Calculated properties

- Sr$_2$CuO$_3$ (001) [Immm], slab thickness = 6.4 Å: r2SCAN meta-GGA (remark: doubtful) near-Fermi-level density of states (DOS, window half-width ≈ 0.2 eV) 0.115 states/eV per atom
- PtPdTe$_4$ (010) [P2$_1$/c], slab thickness = 6.8 Å: DFT-LDA (remark: doubtful: it includes the strain energy of another functional's geometry) surface energy 0.56 J/m^2
- HfTiBN [R3m], bismuth dopant on a hafnium site ($\mathrm{Bi_{Hf}}$), 1 out of 7: GGA-PBE lattice parameter a 3.225 Å, lattice parameter c 16.10 Å, ⟨d⟩ from the doped site to its 6 NNs 2.502 Å, volume change per atom 3.372 %
- Cd$_2$ZnS$_2$Se (100) [I$\bar{4}$m2], slab thickness = 6.1 Å: r2SCAN+D4 theoretical smallest valence-to-conduction band gap at the same k-point 1.938 eV
- Co$_2$PtNi$_3$Si$_6$ [Pm], neutral nickel vacancy ($\mathrm{V_{Ni}}$) (site 2 of 3), 24-atom host supercell, chemical potentials taken from the elemental phases: r2SCAN meta-GGA (remark: doubtful: it includes the strain energy of another functional's geometry) formation energy 1.89 eV
- ordered InBr$_{0.5}$I$_{0.5}$ [Amm2]: GGA-PBEsol orientationally averaged effective hole mass (harmonic average) 0.212 mₑ, arithmetic mean of the Voigt and Reuss shear moduli 9.58 GPa, Young's modulus (Voigt–Reuss–Hill average) 25.04 GPa, Hill-averaged Poisson ratio 0.307, speed of sound (longitudinal, polycrystalline) 2.478 km s⁻¹
- ordered Mg$_{0.8}$Zn$_{0.2}$O (100) [C2/m], slab thickness = 12.9 Å: WC conduction band minimum below the vacuum level 3.80 eV
- Ga$_3$P$_2$As (11$\bar{2}$0) [P3m1], slab thickness = 7.8 Å: GGA-PBEsol surface energy 0.78 J/m^2
- SeS$_2$ [C2]: PET-OMat-S+D3(BJ) (machine-learned potential) (remark: doubtful: the cell and its end members may not have kept one structure) alloy formation energy referenced to the P3221 phases of selenium and sulfur 23.30 meV per atom
- Ti$_2$ZrN$_3$ [I4/mmm], sodium dopant on a titanium site ($\mathrm{Na_{Ti}}$), 1 out of 10: GGA-PBEsol substitution energy E$_{sub}$ 2.75 eV
- La2Au6SnSiAl2 [C2/m]: GGA-PBEsol (remark: doubtful: it includes the strain energy of another functional's geometry) enthalpy of formation -0.55 eV/atom
- Be3ZnSTe3 [R3m]: RPBE (remark: doubtful) C44 31.41 GPa
- anatase TiO2 [I41/amd], (100) surface, 7.6 Å film: Buckingham (force field) surface energy 1.67 J/m^2; vs expt.: TiO2 (anatase, I41/amd): mean surface energy 0.7 J/m²
- ordered Hf$_{0.5}$Zr$_{0.5}$O$_2$ (100) [P2$_1$], slab thickness = 5.0 Å: GGA-PBEsol surface energy 1.70 J/m^2
- RuNi (10$\bar{1}$0) [R$\bar{3}$m], slab thickness = 5.2 Å: GGA-PBE work function Φ 4.72 eV
- ordered Ge$_{0.5}$Si$_{0.5}$O$_2$ (110) [I4$_1$md], slab thickness = 8.6 Å: GGA-PBE (remark: doubtful: it includes the strain energy of another functional's geometry) surface energy 0.86 J/m^2